Calculations on AsCdScSe in R3m with DFT (PBEsol) yield an ε(0) of 12.